Calculated properties

the gas-phase dissociative electron attachment e⁻ + RhH → Rh + H⁻ | B2GP-PLYP-D3(BJ)//ωB97X-D3(BJ) (remark: not checked against measurements; a ground state's spin is unsure; an atom's spin-orbit lowering may be too small) | thermochemical onset at 0 K: 2.25 eV
Gd-doped polar orthorhombic HfO₂ (Pca2₁) with Gd on 6.25% of cation sites and charge-compensating vacancies on 1.56% of O sites, (001)-oriented film, ε = -2% (biaxial), one Hf₃₀Gd₂O₆₃ special quasirandom structure, monodomain, x1 along the long cell axis, x3 along P referenced to fluorite | LDA (remark: not checked against measurements) | stiffness coefficient C44: 92 GPa | stiffness coefficient C55: 96 GPa | stiffness coefficient C66: 140 GPa
V_O near the a-HfO₂/1L-MoS₂ interface, 3-coordinated site (all Hf) in amorphous HfO₂, 6.1 Å away from interface 1 | HSE06+D3(BJ) (remark: one site in one model) | net spin magnetic moment in charge state +2: 0.00 Bohr magnetons | shortest distance between Hf atoms on opposite sides of the vacancy, charge state +2: 3.63 angstrom
AlI adsorbed on Al-terminated γ-TiAl(110) | rev-vdW-DF2 | shortest Al-Ti distance (adsorbate Al, surface Ti): 2.54 angstrom | shortest bond between an Al atom of the adsorbate and an Al atom of the surface: 2.83 angstrom | Al–I bond length in the adsorbate: 2.51 angstrom
vacant O site at the (101̄0)-oriented 180° domain wall in w-ZnO, IDB*-type inversion domain wall (zigzag), defect in the 0 charge state, areal defect density 1/101 Å⁻², flat-wall migration | LDA on r2SCAN+rVV10 geometries (remark: not checked against measurements) | easier-direction activation barrier for a domain-wall step across the defect: 1.508 eV | energy barrier for the domain wall to step through the defect in the harder direction: 1.547 eV | largest overall uphill energy for the domain wall to get past the defect, easier of the two directions: 1.692 eV | overall energy barrier for the domain wall to pass the defect, harder direction: 1.693 eV | domain-wall propagation barrier in the absence of the defect, at equal wall area: 1.590 eV
substrate-free HfO₂ film 7 cation layers thick, cut parallel to the (101) plane of the monoclinic P21/c crystal, adsorbate-free | r2SCAN+rVV10 (remark: not checked against measurements) | surface formation energy (mean of both faces): 2.1 J/m2 | ΔE vs. bulk monoclinic (P21/c): 771.6 meV per cation | abs. face-to-face vacuum-level offset: 0.00 eV
SiH₂F₂(ads) on Mo₃Si(110) with Si termination | rev-vdW-DF2 | shortest Si-Mo distance (adsorbate Si, surface Mo): 2.60 angstrom | shortest bond between an Si atom of the adsorbate and an Si atom of the surface: 2.75 angstrom | shortest H-Mo distance (adsorbate H, surface Mo): 1.81 angstrom | F–Si bond length in the adsorbate: 1.62 angstrom | Si–H bond length in the adsorbate: 1.70 angstrom
hydroxylated m-ZrO₂(1̄11) surface (4.5 bridging OH/nm²), tetrakis(dimethylamido)hafnium adsorbed on a full inhibitor layer of butanal (bound by butanal + H* → C4H9O*; 3.0 per nm²), less one molecule per cell,, 1.33 nm² periodic slab model | transition-state theory on r2SCAN+rVV10 (remark: not checked against measurements; with estimated vibrations) | activation energy of non-dissociative desorption at 250 °C (Arrhenius): 1.99 eV | log10(ν_des / s⁻¹) for desorption of the intact molecule at 250 °C: 25.1 | log10 of the first-order rate constant for molecular desorption in s⁻¹ at 150 °C: 1.4 | log10 of the first-order rate constant for molecular desorption in s⁻¹ at 250 °C: 6.0 | log10 of the first-order rate constant for molecular desorption in s⁻¹ at 350 °C: 9.0
HfCp2Me2 adsorbed on Ru(0001), with a quarter layer of O in hcp hollows (2×2), undissociated, 0.99 molecules/nm² | rev-vdW-DF2 (remark: not checked against measurements; at best metastable, as a reacted form is lower in r2SCAN+rVV10) | ΔE_ads (negative means binding): -1.51 eV
fcc potassium, cell and coordinates from the r²SCAN meta-GGA | PBEsol + Boltzmann transport with a constant mean free path (remark: the same calculation in r2SCAN missed its lab check) | ordinary low-field Hall coefficient RH at 295 K (negative for electrons): -4.80 ×10⁻¹⁰ m³/C
elementary step RhCl(PF₃)₂* → RhCl(PF₃)* + PF₃* on Rh(111) at an Cl precoverage of 6.4 nm⁻², periodic surface cell of 1.57 square nanometres | harmonic transition-state theory on optB88-vdW//rev-vdW-DF2 (remark: the same calculation in rev-vdW-DF2 missed its lab check on clean surfaces' barriers; the saddle has no imaginary mode on a rigid slab; any barrier to entering the layer is left out; the saddle is mainly another motion than the bond's breaking; may be too fast, as any rise to the separated fragments isn't counted) | log10 of the reactive sticking probability at 300 °C, assuming no blocking by the layer: 0.0
substitutional H on an O site in amorphous indium gallium oxide (In/Ga = 1/5), H attached to Ga (1.57 Å) and a second Ga (1.76 Å), 2.29 Å from the closest O, charge state q = 0 | r²SCAN (remark: a learned potential made the glass) | Bader charge of the hydrogen atom: -0.45 e